First-principles data

According to r2SCAN+rVV10, HCOOH adsorbed on Cl-terminated Si(111), with one Cl on each top Si atom (molecular adsorption, coverage 0.87 nm⁻²) has a shortest nonbonded distance from adsorbate H to surface Cl of 2.71 Å, a largest change in O-H bond length on adsorption of 0.003 Å, a largest change in C-O bond length on adsorption of -0.003 Å and a largest change in C-H bond length on adsorption of 0.001 Å.